Simulation summary

- amorphous Ga-Zn oxide (Ga:Zn = 1:2), O atom (of a hydroxyl; neighbours Ga at 1.94 Å (which has 4 O), Zn at 2.04 Å (4 O), Zn at 2.18 Å (2 O); H at 1.005 Å; 1.01 Å from the defect) at interstitial H (charge -1; as a hydroxyl; nearest metals Ga at 2.5 Å, Zn at 2.6 Å, Zn at 2.7 Å, Zn at 2.8 Å and Ga at 2.8 Å): LAK ΔSCF on r2SCAN geometries (remark: a learned potential made the glass; metals trap two of the electrons, and in HSE06 such forms are almost never as stable as charge +1; without the cell's charged background, about 0.2 eV higher per unit of positive charge) core-level O 1s binding-energy shift (relative to its element's mean in the defect-free film) 1.58 eV